Relaxed structures from a DFT study of Ni(CH3CH(CH3)NC(CH3)NC(CH3)CH3) adsorbed on Al-terminated Ni2Al3(10-11)

They can include metastable forms and reference structures, such as a clean host or a free molecule. Learned potentials proposed many of the starting structures, and made any amorphous part.

A slab (Al96C8H16N2Ni49), relaxed in rev-vdW-DF2 with the first 80 atoms held:
171
Lattice="14.4624 0 0 -5.5086 13.3723 0 0 0 27.5" pbc="T T F"
Al 3.022 0.398 6
Al 11.372 2.069 6
Al 5.26 3.741 6
Al -0.852 5.412 6
Al 7.498 7.084 6
Al 1.386 8.755 6
Al 9.737 10.427 6
Al 3.625 12.099 6
Al 5.679 1.039 6.107
Al 8.526 1.554 6.054
Al -0.432 2.711 6.107
Al 2.414 3.226 6.054
Al 7.918 4.382 6.107
Al 10.764 4.897 6.054
Al 1.806 6.054 6.107
Al 4.652 6.569 6.054
Al 10.156 7.725 6.107
Al -1.46 8.24 6.054
Al 4.044 9.397 6.107
Al 6.891 9.912 6.054
Al -2.068 11.068 6.107
Al 0.779 11.583 6.054
Al 6.283 12.74 6.107
Al -5.333 13.255 6.054
Ni 1.365 1.507 7.418
Ni 9.716 3.178 7.418
Ni 3.604 4.85 7.418
Ni -2.508 6.521 7.418
Ni 5.842 8.193 7.418
Ni -0.27 9.864 7.418
Ni 8.081 11.536 7.418
Ni 1.969 13.207 7.418
Ni 10.133 0.478 7.528
Ni 4.022 2.149 7.528
Ni 12.372 3.821 7.528
Ni 6.26 5.492 7.528
Ni 0.148 7.164 7.528
Ni 8.498 8.835 7.528
Ni 2.386 10.507 7.528
Ni -3.725 12.178 7.528
Al 5.819 0.945 8.839
Al -0.292 2.617 8.839
Al 8.058 4.288 8.839
Al 1.946 5.96 8.839
Al 10.296 7.631 8.839
Al 4.184 9.303 8.839
Al -1.928 10.974 8.839
Al 6.423 12.646 8.839
Al 2.973 0.43 8.892
Al 8.477 1.587 8.946
Al 11.324 2.102 8.892
Al 2.365 3.258 8.946
Al 5.212 3.773 8.892
Al 10.716 4.929 8.946
Al -0.9 5.445 8.892
Al 4.604 6.601 8.946
Al 7.45 7.116 8.892
Al -1.508 8.273 8.946
Al 1.338 8.788 8.892
Al 6.843 9.944 8.946
Al 9.689 10.459 8.892
Al 0.73 11.616 8.946
Al 3.577 12.131 8.892
Al -5.381 13.287 8.946
Ni 10.275 0.383 10.257
Ni 4.163 2.054 10.257
Ni 12.514 3.726 10.257
Ni 6.402 5.397 10.257
Ni 0.29 7.069 10.257
Ni 8.64 8.74 10.257
Ni 2.529 10.412 10.257
Ni -3.583 12.083 10.257
Ni 12.932 1.025 10.366
Ni 6.82 2.696 10.366
Ni 0.708 4.368 10.366
Ni 9.058 6.04 10.366
Ni 2.946 7.711 10.366
Ni -3.166 9.383 10.366
Ni 5.185 11.054 10.366
Ni -0.927 12.726 10.366
Al 2.504 3.165 11.636
Al 4.722 6.51 11.646
Al -1.403 8.174 11.644
Al 6.972 9.862 11.65
Al 0.859 11.524 11.649
Al -5.244 13.206 11.632
Al 5.794 0.962 11.721
Al 8.607 1.513 11.654
Al 8.038 4.313 11.73
Al 10.871 4.84 11.722
Al 1.929 5.975 11.701
Al 7.385 7.146 11.717
Al 4.146 9.325 11.716
Al -1.962 10.984 11.732
Al 6.4 12.658 11.698
Al 2.947 0.446 11.775
Al 11.271 2.129 11.763
Al -0.345 2.654 11.751
Al 5.179 3.8 11.781
Al -0.928 5.481 11.783
Al 10.24 7.668 11.777
Al 1.292 8.805 11.781
Al 9.652 10.499 11.759
Al 3.541 12.16 11.784
Ni 0.9 4.242 13.148
Ni 13.116 0.899 13.16
Ni 6.989 2.582 13.204
Ni 9.232 5.945 13.211
Ni 3.107 7.59 13.21
Ni 5.735 8.262 13.245
Ni -2.991 9.246 13.244
Ni 5.359 10.944 13.211
Ni 7.984 11.6 13.245
Ni -0.746 12.599 13.202
Ni 1.311 1.542 13.261
Ni 9.651 3.294 13.326
Ni 3.52 4.915 13.276
Ni -2.623 6.538 13.277
Ni -0.358 9.903 13.289
Ni 1.896 13.278 13.29
Al 8.851 1.404 14.421
Al 11.481 2.224 14.43
Al 2.67 3.06 14.425
Al 1.643 6.09 14.436
Al 4.916 6.405 14.427
Al 7.506 7.109 14.364
Al -1.158 7.958 14.383
Al 7.146 9.745 14.434
Al 9.72 10.387 14.441
Al 1.05 11.401 14.426
Al 6.198 12.85 14.435
Al -5.072 13.06 14.414
Al 3.048 0.374 14.489
Al 5.615 1.084 14.48
Al 5.274 3.741 14.492
Al 7.845 4.44 14.486
Al -0.961 5.209 14.468
Al 1.397 8.738 14.501
Al 3.968 9.449 14.474
Al -2.143 11.099 14.489
Al 3.65 12.107 14.502
Al -0.341 2.655 14.564
Al 10.184 7.715 14.681
Al 10.775 4.942 14.889
Ni 12.523 3.62 15.976
N 10.483 5.694 16.671
C 10.21 7.164 16.701
H -2.126 7.637 16.918
H 8.053 6.89 16.969
H 8.601 8.58 17.1
H -3.219 9.021 17.202
C 8.866 7.538 17.343
H 12.38 1.271 17.438
C -3.098 7.935 17.355
N 11.571 3.887 17.601
H 10.634 1.347 17.771
C 10.838 4.987 17.768
C 11.629 1.503 18.212
H 8.85 7.456 18.444
H -3.012 7.774 18.446
H -0.508 2.985 18.529
C 11.795 2.94 18.708
H 11.762 0.793 19.043
C 10.392 5.381 19.157
H 10.159 6.441 19.225
C -1.273 3.158 19.304
H 9.477 4.826 19.423
H 11.04 3.099 19.495
H -1.15 4.187 19.67
H 11.159 5.151 19.907
H 13.373 2.464 20.138

A slab (Al96C8H16N2Ni49), relaxed in rev-vdW-DF2 with the first 80 atoms held:
171
Lattice="14.4624 0 0 -5.5086 13.3723 0 0 0 27.5" pbc="T T F"
Al 3.022 0.398 6
Al 11.372 2.069 6
Al 5.26 3.741 6
Al -0.852 5.412 6
Al 7.498 7.084 6
Al 1.386 8.755 6
Al 9.737 10.427 6
Al 3.625 12.099 6
Al 5.679 1.039 6.107
Al 8.526 1.554 6.054
Al -0.432 2.711 6.107
Al 2.414 3.226 6.054
Al 7.918 4.382 6.107
Al 10.764 4.897 6.054
Al 1.806 6.054 6.107
Al 4.652 6.569 6.054
Al 10.156 7.725 6.107
Al -1.46 8.24 6.054
Al 4.044 9.397 6.107
Al 6.891 9.912 6.054
Al -2.068 11.068 6.107
Al 0.779 11.583 6.054
Al 6.283 12.74 6.107
Al -5.333 13.255 6.054
Ni 1.365 1.507 7.418
Ni 9.716 3.178 7.418
Ni 3.604 4.85 7.418
Ni -2.508 6.521 7.418
Ni 5.842 8.193 7.418
Ni -0.27 9.864 7.418
Ni 8.081 11.536 7.418
Ni 1.969 13.207 7.418
Ni 10.133 0.478 7.528
Ni 4.022 2.149 7.528
Ni 12.372 3.821 7.528
Ni 6.26 5.492 7.528
Ni 0.148 7.164 7.528
Ni 8.498 8.835 7.528
Ni 2.386 10.507 7.528
Ni -3.725 12.178 7.528
Al 5.819 0.945 8.839
Al -0.292 2.617 8.839
Al 8.058 4.288 8.839
Al 1.946 5.96 8.839
Al 10.296 7.631 8.839
Al 4.184 9.303 8.839
Al -1.928 10.974 8.839
Al 6.423 12.646 8.839
Al 2.973 0.43 8.892
Al 8.477 1.587 8.946
Al 11.324 2.102 8.892
Al 2.365 3.258 8.946
Al 5.212 3.773 8.892
Al 10.716 4.929 8.946
Al -0.9 5.445 8.892
Al 4.604 6.601 8.946
Al 7.45 7.116 8.892
Al -1.508 8.273 8.946
Al 1.338 8.788 8.892
Al 6.843 9.944 8.946
Al 9.689 10.459 8.892
Al 0.73 11.616 8.946
Al 3.577 12.131 8.892
Al -5.381 13.287 8.946
Ni 10.275 0.383 10.257
Ni 4.163 2.054 10.257
Ni 12.514 3.726 10.257
Ni 6.402 5.397 10.257
Ni 0.29 7.069 10.257
Ni 8.64 8.74 10.257
Ni 2.529 10.412 10.257
Ni -3.583 12.083 10.257
Ni 12.932 1.025 10.366
Ni 6.82 2.696 10.366
Ni 0.708 4.368 10.366
Ni 9.058 6.04 10.366
Ni 2.946 7.711 10.366
Ni -3.166 9.383 10.366
Ni 5.185 11.054 10.366
Ni -0.927 12.726 10.366
Al 2.483 3.167 11.646
Al 10.821 4.83 11.644
Al 4.733 6.518 11.65
Al -1.379 8.181 11.649
Al 6.98 9.863 11.632
Al -5.243 13.194 11.637
Al 5.799 0.97 11.73
Al 8.632 1.496 11.722
Al -0.309 2.632 11.701
Al 5.146 3.803 11.718
Al 1.908 5.982 11.716
Al 10.262 7.641 11.732
Al 4.161 9.315 11.697
Al -1.953 10.991 11.721
Al 0.86 11.542 11.654
Al 2.94 0.457 11.781
Al 11.296 2.138 11.783
Al 8.001 4.325 11.777
Al -0.947 5.462 11.781
Al 7.414 7.156 11.759
Al 1.302 8.817 11.784
Al 9.663 10.475 11.775
Al 3.524 12.158 11.763
Al 6.37 12.683 11.752
Ni 13.123 0.899 13.149
Ni 6.993 2.601 13.212
Ni 0.868 4.247 13.21
Ni 3.496 4.919 13.245
Ni 9.233 5.902 13.244
Ni 3.12 7.601 13.21
Ni 5.745 8.257 13.245
Ni -2.985 9.256 13.202
Ni 5.369 10.928 13.16
Ni -0.759 12.611 13.204
Ni 1.281 1.572 13.276
Ni 9.601 3.194 13.277
Ni -2.597 6.56 13.289
Ni -0.343 9.934 13.29
Ni 8.026 11.571 13.261
Ni 1.903 13.323 13.326
Al -0.596 2.747 14.436
Al 2.677 3.062 14.426
Al 5.267 3.766 14.365
Al 11.066 4.614 14.382
Al 4.907 6.402 14.434
Al 7.481 7.043 14.44
Al -1.188 8.058 14.426
Al 3.96 9.506 14.434
Al 7.151 9.717 14.414
Al 1.103 11.433 14.42
Al 3.733 12.251 14.429
Al -5.077 13.09 14.425
Al 3.035 0.398 14.492
Al 5.606 1.096 14.486
Al 11.262 1.865 14.468
Al -0.842 5.394 14.501
Al 1.729 6.106 14.474
Al 10.08 7.756 14.489
Al 1.412 8.764 14.502
Al 9.763 10.403 14.489
Al -2.132 11.113 14.48
Al 6.373 12.683 14.566
Al 7.946 4.371 14.682
Al 8.536 1.598 14.889
Ni 10.282 0.274 15.976
N 8.246 2.351 16.673
C 7.973 3.821 16.703
H 10.1 4.294 16.921
H 5.816 3.546 16.97
H 6.364 5.236 17.101
H 9.008 5.679 17.2
C 6.63 4.195 17.345
C 9.128 4.593 17.356
H 4.442 11.242 17.409
N 9.323 0.536 17.598
C 8.6 1.642 17.768
H 2.719 11.438 17.808
C 3.739 11.525 18.211
H 6.612 4.113 18.445
H 9.212 4.434 18.447
H 6.171 12.857 18.431
C 4.021 12.948 18.697
H 3.853 10.807 19.037
C 8.172 2.042 19.161
H 7.915 3.097 19.223
C 5.449 13.074 19.236
H 7.278 1.468 19.455
H 3.314 13.156 19.515
H 11.159 0.721 19.599
H 8.962 1.839 19.895
H 5.623 12.366 20.06

A slab (Al96C8H16N2Ni49), relaxed in rev-vdW-DF2 with the first 80 atoms held:
171
Lattice="14.4624 0 0 -5.5086 13.3723 0 0 0 27.5" pbc="T T F"
Al 3.022 0.398 6
Al 11.372 2.069 6
Al 5.26 3.741 6
Al -0.852 5.412 6
Al 7.498 7.084 6
Al 1.386 8.755 6
Al 9.737 10.427 6
Al 3.625 12.099 6
Al 5.679 1.039 6.108
Al 8.526 1.554 6.054
Al -0.432 2.711 6.108
Al 2.414 3.226 6.054
Al 7.918 4.382 6.108
Al 10.764 4.897 6.054
Al 1.806 6.054 6.108
Al 4.652 6.569 6.054
Al 10.156 7.725 6.108
Al -1.46 8.24 6.054
Al 4.044 9.397 6.108
Al 6.891 9.912 6.054
Al -2.068 11.068 6.108
Al 0.779 11.583 6.054
Al 6.283 12.74 6.108
Al -5.333 13.255 6.054
Ni 1.365 1.507 7.418
Ni 9.716 3.178 7.418
Ni 3.604 4.85 7.418
Ni -2.508 6.521 7.418
Ni 5.842 8.193 7.418
Ni -0.27 9.864 7.418
Ni 8.081 11.536 7.418
Ni 1.969 13.207 7.418
Ni 10.133 0.478 7.528
Ni 4.022 2.149 7.528
Ni 12.372 3.821 7.528
Ni 6.26 5.492 7.528
Ni 0.148 7.164 7.528
Ni 8.498 8.835 7.528
Ni 2.386 10.507 7.528
Ni -3.725 12.178 7.528
Al 5.819 0.945 8.839
Al -0.292 2.617 8.839
Al 8.058 4.288 8.839
Al 1.946 5.96 8.839
Al 10.296 7.631 8.839
Al 4.184 9.303 8.839
Al -1.928 10.974 8.839
Al 6.423 12.646 8.839
Al 2.973 0.43 8.892
Al 8.477 1.587 8.946
Al 11.324 2.102 8.892
Al 2.365 3.258 8.946
Al 5.212 3.773 8.892
Al 10.716 4.929 8.946
Al -0.9 5.445 8.892
Al 4.604 6.601 8.946
Al 7.45 7.116 8.892
Al -1.508 8.273 8.946
Al 1.338 8.788 8.892
Al 6.843 9.944 8.946
Al 9.689 10.459 8.892
Al 0.73 11.616 8.946
Al 3.577 12.131 8.892
Al -5.381 13.287 8.946
Ni 10.275 0.383 10.257
Ni 4.163 2.054 10.257
Ni 12.514 3.726 10.257
Ni 6.402 5.397 10.257
Ni 0.29 7.069 10.257
Ni 8.64 8.74 10.257
Ni 2.529 10.412 10.257
Ni -3.583 12.083 10.257
Ni 12.932 1.025 10.366
Ni 6.82 2.696 10.366
Ni 0.708 4.368 10.366
Ni 9.058 6.04 10.366
Ni 2.946 7.711 10.366
Ni -3.166 9.383 10.366
Ni 5.185 11.054 10.366
Ni -0.927 12.726 10.366
Al 8.62 1.499 11.649
Al -1.381 8.174 11.646
Al 0.863 11.515 11.633
Al -5.251 13.214 11.635
Al 5.789 0.958 11.706
Al -0.319 2.634 11.713
Al 2.516 3.166 11.69
Al 8.036 4.311 11.72
Al 10.848 4.854 11.66
Al 1.928 5.975 11.724
Al 4.723 6.505 11.684
Al 7.364 7.169 11.671
Al 4.152 9.322 11.716
Al 6.984 9.873 11.666
Al -1.944 10.976 11.696
Al 6.394 12.677 11.719
Al 2.945 0.446 11.82
Al 11.289 2.135 11.781
Al 5.176 3.813 11.774
Al -0.929 5.465 11.77
Al 10.23 7.661 11.772
Al 1.299 8.807 11.778
Al 9.656 10.493 11.773
Al 3.539 12.156 11.758
Ni 6.984 2.589 13.147
Ni 13.111 0.902 13.206
Ni 1.271 1.571 13.248
Ni 0.881 4.25 13.183
Ni 3.125 7.608 13.231
Ni -2.986 9.267 13.195
Ni 5.331 10.972 13.151
Ni -0.751 12.584 13.157
Ni 1.906 13.242 13.233
Ni 9.625 3.249 13.311
Ni 3.548 4.928 13.279
Ni 9.232 5.897 13.27
Ni -2.562 6.561 13.261
Ni 5.75 8.271 13.261
Ni -0.367 9.917 13.272
Ni 8.003 11.601 13.282
Al 7.631 7.287 14.282
Al 8.719 1.417 14.446
Al -1.207 8.072 14.439
Al -2.208 11.172 14.433
Al 1.048 11.399 14.405
Al -4.974 13.039 14.395
Al 5.712 0.992 14.459
Al 11.377 2.039 14.491
Al -0.483 2.743 14.479
Al 5.197 3.652 14.478
Al 7.776 4.427 14.498
Al 11.053 4.719 14.465
Al -0.804 5.407 14.477
Al 1.787 6.062 14.501
Al 1.388 8.734 14.488
Al 3.984 9.464 14.494
Al 7 9.851 14.502
Al 9.668 10.29 14.473
Al 3.648 12.118 14.474
Al 6.231 12.776 14.488
Al 3.101 0.485 14.564
Al 2.577 3.114 14.573
Al 4.881 6.476 14.572
Al 10.231 7.702 14.577
Ni 4.293 2.062 15.947
N 6.325 4.449 15.962
C 5.638 5.771 16.403
H 7.572 6.824 16.64
H 3.73 4.783 16.899
C 6.529 3.551 17.05
C 6.589 6.714 17.139
N 5.671 2.576 17.221
H 6.149 7.722 17.205
C 4.454 5.49 17.334
H 0.656 13.222 17.269
H 8.377 4.541 17.532
H 3.926 6.437 17.536
H 7.658 0.742 17.646
C 6.67 0.456 18.039
H 3.892 0.728 18.026
C 7.693 3.805 17.972
H 8.261 2.885 18.174
H 6.8 6.381 18.172
H 4.771 5.081 18.314
C 5.814 1.674 18.39
C 4.416 1.258 18.843
H 7.354 4.201 18.946
H 1.314 13.199 18.929
H 3.814 2.132 19.13
H 6.298 2.225 19.214
H 4.477 0.574 19.703

A slab (Al96C8H16N2Ni49), relaxed in rev-vdW-DF2 with the first 80 atoms held:
171
Lattice="14.4624 0 0 -5.5086 13.3723 0 0 0 27.5" pbc="T T F"
Al 3.022 0.398 6
Al 11.372 2.069 6
Al 5.26 3.741 6
Al -0.852 5.412 6
Al 7.498 7.084 6
Al 1.386 8.755 6
Al 9.737 10.427 6
Al 3.625 12.099 6
Al 5.679 1.039 6.108
Al 8.526 1.554 6.054
Al -0.432 2.711 6.108
Al 2.414 3.226 6.054
Al 7.918 4.382 6.108
Al 10.764 4.897 6.054
Al 1.806 6.054 6.108
Al 4.652 6.569 6.054
Al 10.156 7.725 6.108
Al -1.46 8.24 6.054
Al 4.044 9.397 6.108
Al 6.891 9.912 6.054
Al -2.068 11.068 6.108
Al 0.779 11.583 6.054
Al 6.283 12.74 6.108
Al -5.333 13.255 6.054
Ni 1.365 1.507 7.418
Ni 9.716 3.178 7.418
Ni 3.604 4.85 7.418
Ni -2.508 6.521 7.418
Ni 5.842 8.193 7.418
Ni -0.27 9.864 7.418
Ni 8.081 11.536 7.418
Ni 1.969 13.207 7.418
Ni 10.133 0.478 7.528
Ni 4.022 2.149 7.528
Ni 12.372 3.821 7.528
Ni 6.26 5.492 7.528
Ni 0.148 7.164 7.528
Ni 8.498 8.835 7.528
Ni 2.386 10.507 7.528
Ni -3.725 12.178 7.528
Al 5.819 0.945 8.839
Al -0.292 2.617 8.839
Al 8.058 4.288 8.839
Al 1.946 5.96 8.839
Al 10.296 7.631 8.839
Al 4.184 9.303 8.839
Al -1.928 10.974 8.839
Al 6.423 12.646 8.839
Al 2.973 0.43 8.892
Al 8.477 1.587 8.946
Al 11.324 2.102 8.892
Al 2.365 3.258 8.946
Al 5.212 3.773 8.892
Al 10.716 4.929 8.946
Al -0.9 5.445 8.892
Al 4.604 6.601 8.946
Al 7.45 7.116 8.892
Al -1.508 8.273 8.946
Al 1.338 8.788 8.892
Al 6.843 9.944 8.946
Al 9.689 10.459 8.892
Al 0.73 11.616 8.946
Al 3.577 12.131 8.892
Al -5.381 13.287 8.946
Ni 10.275 0.383 10.257
Ni 4.163 2.054 10.257
Ni 12.514 3.726 10.257
Ni 6.402 5.397 10.257
Ni 0.29 7.069 10.257
Ni 8.64 8.74 10.257
Ni 2.529 10.412 10.257
Ni -3.583 12.083 10.257
Ni 12.932 1.025 10.366
Ni 6.82 2.696 10.366
Ni 0.708 4.368 10.366
Ni 9.058 6.04 10.366
Ni 2.946 7.711 10.366
Ni -3.166 9.383 10.366
Ni 5.185 11.054 10.366
Ni -0.927 12.726 10.366
Al 10.822 4.833 11.632
Al 4.733 6.523 11.649
Al 6.974 9.868 11.645
Al -5.258 13.194 11.636
Al 8.617 1.485 11.707
Al -0.315 2.629 11.706
Al 2.49 3.169 11.657
Al 5.158 3.807 11.739
Al 1.912 5.985 11.717
Al 10.261 7.644 11.732
Al -1.379 8.176 11.651
Al 4.158 9.324 11.715
Al -1.944 10.981 11.702
Al 0.879 11.556 11.66
Al 6.377 12.68 11.749
Al 2.919 0.455 11.764
Al 5.773 0.993 11.773
Al 11.283 2.138 11.752
Al 8.003 4.322 11.777
Al -0.944 5.462 11.781
Al 7.414 7.159 11.761
Al 1.298 8.821 11.775
Al 9.663 10.475 11.779
Al 3.537 12.153 11.775
Ni 13.126 0.888 13.192
Ni 6.988 2.603 13.216
Ni 0.863 4.26 13.201
Ni 9.242 5.9 13.231
Ni 3.133 7.598 13.215
Ni -2.985 9.257 13.201
Ni 5.366 10.951 13.205
Ni -0.788 12.62 13.157
Ni 1.918 13.291 13.236
Ni 1.269 1.582 13.282
Ni 9.603 3.183 13.268
Ni 3.504 4.913 13.252
Ni -2.59 6.561 13.282
Ni 5.746 8.255 13.261
Ni -0.35 9.939 13.288
Ni 8.031 11.572 13.268
Al 11.264 1.882 14.416
Al -0.603 2.776 14.439
Al 5.239 3.675 14.403
Al 11.089 4.609 14.355
Al 4.945 6.359 14.43
Al 7.505 7.059 14.443
Al -1.193 8.071 14.432
Al 7.139 9.728 14.434
Al -2.171 11.158 14.445
Al -4.999 13.051 14.406
Al 3.099 0.482 14.462
Al 2.619 3.105 14.464
Al -0.829 5.421 14.504
Al 1.74 6.112 14.472
Al 10.104 7.739 14.494
Al 1.416 8.773 14.487
Al 3.969 9.494 14.469
Al 9.75 10.372 14.494
Al 1.014 11.453 14.46
Al 3.746 12.257 14.478
Al 5.739 0.974 14.635
Al 6.363 12.702 14.567
Al 7.946 4.388 14.687
Al 8.548 1.645 14.869
Ni 1.987 13.109 15.802
N 8.411 2.384 16.664
C 8.271 3.871 16.698
H 10.444 4.157 16.741
H 9.493 5.67 16.914
H 6.143 3.763 17.197
C 9.53 4.6 17.184
H 6.842 5.391 17.33
C 7.045 4.321 17.504
H 1.351 11.156 17.549
N 7.861 0.326 17.554
C 8.245 1.589 17.745
H 3.881 11.438 17.722
H 9.68 4.564 18.279
C 1.243 11.722 18.491
H 0.274 12.242 18.468
H 7.162 4.188 18.594
C 2.394 12.715 18.648
C 3.746 11.994 18.664
H 4.58 12.706 18.755
C 8.536 2.078 19.144
H 8.893 3.106 19.147
H 1.239 11.001 19.322
H 3.801 11.281 19.501
H 9.318 1.452 19.6
H 2.256 13.23 19.614
H 7.645 2.014 19.788
